vdW-DF3-opt1 predicts that AlBi2Se4 in R-3m has a density of states within about 0.2 eV of the Fermi level of 0.329 states/eV per atom.
LDA gives Cd2CuPd5 in I4/mmm (fixed AgPd5Cd2 cell) a density of states within about 0.2 eV of the Fermi level of 0.658 states/eV per atom.
LDA predicts that CCuS2Sb2 in P3m1 has a density of states within about 0.2 eV of the Fermi level of 0.317 states/eV per atom.
vdW-DF-cx gives Au2Lu in P6/mmm (+3.6% uniaxial deformation along [0001]) a density of states within about 0.2 eV of the Fermi level of 0.587 states/eV per atom, a mean Fermi velocity of 6.123 10⁵ m/s and a uniaxial stress, positive in tension of 4.478 GPa.
GGA-PBEsol predicts that Ba2BrC2 in C2/c has a density of states within about 0.2 eV of the Fermi level of 0.383 states/eV per atom.
LDA gives BrH in Fm-3m a density of states within about 0.2 eV of the Fermi level of 0.297 states/eV per atom, a mean Fermi velocity of 3.818 10⁵ m/s and an energy relative to the Cmc21 structure of 964.9 meV/atom.
r²SCAN predicts that C2FeP2Ru3Sc2 in Cm has a density of states within about 0.2 eV of the Fermi level of 0.376 states/eV per atom.
PBEsol+SOC predicts that BaF6Mo in R-3 (remark: doubtful: the average over energy may be far from the value at the Fermi level itself, and can even change the other way) has a density of states within about 0.2 eV of the Fermi level of 0.942 states/eV per atom.
r²SCAN gives Sb5Se4 in I4/m a density of states within about 0.2 eV of the Fermi level of 0.324 states/eV per atom.
WC predicts that AgAlCuPt in Pmmm (biaxial ε∥ = +1.6%, (001) plane) has a density of states within about 0.2 eV of the Fermi level of 0.372 states/eV per atom and a mean Fermi velocity of 7.076 10⁵ m/s.
GGA-PBEsol gives Bi2GeN in P63/mmc a density of states within about 0.2 eV of the Fermi level of 0.402 states/eV per atom.
LDA gives Cu4NiSn in C2 (fixed Cu4AuSn cell) a density of states within about 0.2 eV of the Fermi level of 0.429 states/eV per atom.